Simulation summary

Calculations on BiCuS2 (R-3m, #166) with r²SCAN+rVV10 yield a heat of formation of -0.25 eV per atom. In experiments on BiCuS2 (Pnma), the formation enthalpy is -138.2 kJ/mol (298 K, EMF). With DFT (r2SCAN), we obtain for GeLi2Ni (F-43m, #216) a heat of formation of -0.35 eV per atom. With DFT (r2SCAN), we obtain for La6Mn4O7P4 (Pccm, #49) a heat of formation of -2.54 eV per atom. With DFT (r2SCAN), we obtain for Hf3Rh4Ge4 (Immm) a heat of formation of -0.82 eV per atom. With hybrid DFT (HSE06), we obtain for layered perovskite F4MgRb2 a heat of formation of -3.21 eV per atom. Calculations on RbSe2U (R-3m, #166) with DFT (PBE) yield a heat of formation of -1.22 eV per atom. Calculations on Ac2Na2S5Zn (P63mc, #186) with r²SCAN+rVV10 yield a heat of formation of -1.79 eV per atom. Calculations on SiF4 (I-43m) with r²SCAN+rVV10 yield a heat of formation of -3.40 eV per atom. Calculations on beta-N3Na with hybrid DFT (HSE06) yield a heat of formation of -0.01 eV per atom. In experiments on it, the formation enthalpy is 21.71 kJ/mol (298 K). Calculations on CdNa2RaSb2 (Pmc21, #26) with DFT (PBEsol) yield a heat of formation of -0.56 eV per atom. Calculations on Be3Co2Si (C2, #5) with DFT (r2SCAN) yield a heat of formation of -0.32 eV per atom. Calculations on MoNb (Cmmm, #65) with DFT (r2SCAN) yield a heat of formation of -0.08 eV per atom.